We ran PET-MAD-S 1.6 (machine-learned potential) on Mg3CdTe4 (P-43m) and found that its formation energy is -1.0 eV per atom.